Computed values

formula & space group & theory & result \\
\hline
Y$_{2}$Al$_{3}$Si & Pmm2, #25 & r2SCAN & plasma energy 3.58 eV; root mean square (RMS) electron velocity on the Fermi surface 5.24 ×10⁵ m/s; resistivity–mean free path product (ρλ) 22.0 ×10⁻¹⁶ Ω m²; minimum unscreened plasma frequency 2.99 eV; ω$_{p}$,max 3.96 eV; ρλ product along the best axis 18.5 ×10⁻¹⁶ Ω m² \\
Cd2As3I & C2/c & r2SCAN+rVV10 shifted to the HSE06 gap & calculated onset–gap separation (E$_{onset}$ − E$_{gap}$) 0.43 eV; E$_{onset}$ (direct absorption, α = 10/μm) 2.21 eV; direct optical absorption coefficient α at λ = 589 nm 7.6 per μm; ideal PCE at 0.5 μm absorber thickness (direct transitions only) 18.4 % \\